Calculated properties

| Crystal | Symmetry | Method | Result |
|---|---|---|---|
| CdBeGe<sub>2</sub>P<sub>4</sub> | I-4 | an optimally tuned hybrid (PBE-based, with a spin-orbit correction) | calculated E<sub>g</sub>^dir − E<sub>g</sub> (optimally tuned hybrid) 0.29 eV |
| (CH<sub>8</sub>N<sub>5</sub>)(C<sub>4</sub>N<sub>5</sub>) | P2<sub>1</sub> | an optimally tuned hybrid (PBE-based) | calculated E<sub>g</sub>^dir − E<sub>g</sub> (optimally tuned hybrid) 0.07 eV; tuned short-range Fock exchange fraction α 37.5 %; Wannier function spread (tuning orbital) 2.94 Å² |
| Ga<sub>2</sub>ZnGeN<sub>4</sub> | Pmn2<sub>1</sub> | an optimally tuned hybrid (PBE-based, with a spin-orbit correction) | calculated E<sub>g</sub>^dir − E<sub>g</sub> (optimally tuned hybrid) 0.00 eV |
| Sc<sub>4</sub>Ca<sub>3</sub>O<sub>9</sub> | R32 | an optimally tuned hybrid (PBE-based) | calculated E<sub>g</sub>^dir − E<sub>g</sub> (optimally tuned hybrid) 0.00 eV; tuned short-range Fock exchange fraction α 26.4 %; Wannier function spread (tuning orbital) 1.13 Å² |